Calculated properties

crystal, symmetry, theory, "CBM spin splitting (G0W0+SOC, r²SCAN starting point) [eV]", E_g (r²SCAN+G₀W₀+SOC) [eV], "energy of the lowest unoccupied d level above the conduction band minimum (G0W0 on r2SCAN, with SOC) [eV]"
MnCrO4, Cmcm, spin-polarised G₀W₀@r²SCAN (with PBE+U's spin-orbit coupling added), 0.33, 1.40, 0.00
monoclinic Cd2Mn3O8, No. 12, spin-polarised G₀W₀@r²SCAN (with PBE+U's spin-orbit coupling added), 0.04, 2.84, 0.00